First-principles data

Calculations on D022 tantalum trialuminide (+2% uniaxial strain along [001]) with EAM (force field) yield a lowest optical phonon at the zone centre (negative if imaginary) of 104.3 cm⁻¹.
Calculations on tetragonal ordered Sn0.5Ge0.5O [P4/nmm] with LDA yield a lowest optical phonon at the zone centre (negative if imaginary) of 43.89 cm⁻¹.
With CHGNet 0.3.0 (machine-learned potential), we obtain for tetragonal tungsten digermanide [I4/mmm] a lowest optical phonon at the zone centre (negative if imaginary) of 90.94 cm⁻¹.
Calculations on orthorhombic ordered Ge0.125Si0.875 [Amm2] with PBEsol yield a lowest optical phonon at the zone centre (negative if imaginary) of 82.62 cm⁻¹.
Calculations on delafossite silver indium oxide with PBE+D4 yield a lowest optical phonon at the zone centre (negative if imaginary) of 74.27 cm⁻¹.
Calculations on orthorhombic AgBi2 [Cmcm] with PET-OMat-S (machine-learned potential) yield a lowest optical phonon at the zone centre (negative if imaginary) of 34.45 cm⁻¹.
As measured, unstrained HfO2 (phase not stated) has an electronic permittivity of 4 (from refractive index squared) and a refractive index of 2.08 (at 600 nm, 298 K). Calculations on tetragonal hafnium oxide [P4_2/nmc] (-1.6% uniaxial strain along [100]) with r2SCAN yield a lowest optical phonon at the zone centre (negative if imaginary) of -51.53 cm⁻¹, a mean electronic relative permittivity of 4.726 and a long-wavelength refractive index (mean over directions) of 2.174.
Calculations on tetragonal CoFeN2 [P-4m2] with PBEsol yield a lowest optical phonon at the zone centre (negative if imaginary) of 125.9 cm⁻¹.
With SevenNet-0 (machine-learned potential), we obtain for CaMnNiP2 [I-4m2] (remark: doubtful: it relaxed to a cell whose proportions differ from the given one's by over 8%) a lowest optical phonon at the zone centre (negative if imaginary) of 162.9 cm⁻¹.
With MACE-MPA-0 (machine-learned potential), we obtain for rhombohedral ordered Cd0.5Hg0.5S0.5Se0.5 [R3m] (-1.5% uniaxial strain along [0001], other dimensions held) a lowest optical phonon at the zone centre (negative if imaginary) of 24.71 cm⁻¹.
With MACE-MPA-0 (machine-learned potential), we obtain for CaGeSn2O6 [P4/mmm] a lowest optical phonon at the zone centre (negative if imaginary) of -234.0 cm⁻¹.
With PBEsol, we obtain for anatase (titanium dioxide) (-3% biaxial strain in the (110) plane) a lowest optical phonon at the zone centre (negative if imaginary) of 133.9 cm⁻¹.
Calculations on Na2NBr [P-6m2] with PET-MAD-S 1.6 (machine-learned potential) yield a lowest optical phonon at the zone centre (negative if imaginary) of 38.77 cm⁻¹.
Calculations on indium nitride (+1.5% biaxial strain in the (0001) plane) with PBEsol yield a lowest optical phonon at the zone centre (negative if imaginary) of 86.96 cm⁻¹.
With PBE+D3(BJ), we obtain for 1T-SnSSe (at 4 GPa) a lowest optical phonon at the zone centre (negative if imaginary) of 156.9 cm⁻¹.
With AM05, we obtain for ThPdSn [F-43m] a lowest optical phonon at the zone centre (negative if imaginary) of 133.4 cm⁻¹.